PbGeSi4N8 (space group Pm) by MACE-MPA-0 (machine-learned potential) -> G_VRH 67.92 GPa, Young's modulus (Voigt–Reuss–Hill average) 175.7 GPa, ν_H 0.293, polycrystalline P-wave velocity 6.825 km s⁻¹, transverse acoustic velocity v_T in polycrystalline form 3.692 km s⁻¹, Debye temperature derived from elastic moduli 535.8 K
IrSeBr (space group Pmmn) by rVV10 -> lowest optical-branch frequency at the BZ center (negative for an imaginary mode) 58.31 1/cm
higher manganese silicide Mn4Si7, -1.6% [001] uniaxial strain by PBEsol -> hole eff. mass (directional harmonic avg.) 1.832 m₀, E_strained − E_unstrained 3.433 meV per atom, uniaxial stress σ (positive in tension) -5.987 GPa
NiCO5 (space group P1), parallel spin configuration by rVV10 -> computed E_g 0.65 eV